Computed values

substrate-free ZrO₂ film 6 cation layers thick, cut parallel to the (101) plane of the tetragonal P42/nmc crystal, indexed with a = 3.6 Å, b = 3.6 Å, c = 5.2 Å, no adsorbates, Nd-doped in the second cation layer, 2 Nd on Zr sites and 1 O vacancy per 45 Å² cell; one-shot HSE06 on r2SCAN+rVV10 orbitals and geometries (remark: not checked against measurements); Nd dopant solution energy vs. hexagonal Nd₂O₃ taken in and monoclinic ZrO₂ expelled: -0.643 eV per Nd
6-cation-layer rutile (P42/mnm) TiO₂(110) slab in vacuum, 2×1 cell, bare, 2 Nd_Ti + 1 V_O per 38 Å² cell, dopants in the second cation layer; PBEsol on r2SCAN+rVV10 geometries (remark: not checked against measurements); solution energy (taking up hexagonal Nd2O3 and giving off rutile TiO2): 0.452 eV per Nd; ΔE_vac(doped) − ΔE_vac(undoped) with ΔE_vac taken as dopant-side face minus far face: 0.21 eV